Calculated properties

* Si(100)-2×1 with the dangling bond of every dimer atom saturated by one F, etch step (*Si)SiF3 + HCl(g) → *SiH + SiClF3(g) (HCl breaking the last Si-Si back bond; once the site has reacted with 2 F2), A_cell = 1.18 nm²: transition-state theory on r²SCAN+rVV10 (remark: this method missed its lab check on barriers) log10 of the rate of crossing the barrier in s⁻¹ (from the gas at 1 Torr, per free site, 25 °C) -22.3, log10 of the rate of crossing the barrier in s⁻¹ (from the gas at 1 Torr, per free site, 250 °C) -11.6, log10 of the rate of crossing the barrier in s⁻¹ (from the gas at 1 Torr, per free site, 600 °C) -5.7, log10 of the rate constant of crossing the barrier in s⁻¹ (from the adsorbed state, 25 °C) -15.7
* α-cristobalite SiO₂(101) with 4.9 single Si-OH groups per nm², etch step (*O)2(*S)SiF + H2O(g) → (*O)(*S)SiF(OH) + *OH (H2O breaking the Si-O back bond; S in place of one of the site's O neighbours), 1.63 nm² slab cell: transition-state theory on ωB97M-V//r²SCAN+rVV10 (remark: r2SCAN+rVV10 missed its lab check on barriers) log10 of the rate of crossing the barrier in s⁻¹ (from the gas at 1 Torr, per free site, 25 °C) -20.0, log10 of the rate of crossing the barrier in s⁻¹ (from the gas at 1 Torr, per free site, 250 °C) -10.7, log10 of the rate of crossing the barrier in s⁻¹ (from the gas at 1 Torr, per free site, 600 °C) -5.6, log10 of the rate constant of crossing the barrier in s⁻¹ (from the adsorbed state, 25 °C) -18.9, log10 of the rate constant of crossing the barrier in s⁻¹ (from the adsorbed state, 250 °C) -5.8, log10 of the rate constant of crossing the barrier in s⁻¹ (from the adsorbed state, 600 °C) 1.2